Calculated properties

According to transition-state theory on optB88-vdW//r²SCAN+rVV10, tricarbonyl(trimethylenemethane)ruthenium adsorbed on a full inhibitor layer of benzotriazole (bound by benzotriazole + OH* → C6H4N3* + H2O; 2.1 per nm²) on a-SiO2 with an OH site density of 4.1 sites/nm² (1.45 nm² periodic slab model) (remark: not checked against measurements; one patch of a glass that a learned potential made; the slab has a lower form; with estimated vibrations) has an Arrhenius desorption activation energy of the intact molecule at 250 °C of 0.94 eV, a log10 of the rate coefficient for molecular desorption in s⁻¹ at 150 °C of 6.3, a log10 of the rate coefficient for molecular desorption in s⁻¹ at 250 °C of 8.5 and a log10 of the rate coefficient for molecular desorption in s⁻¹ at 350 °C of 9.9.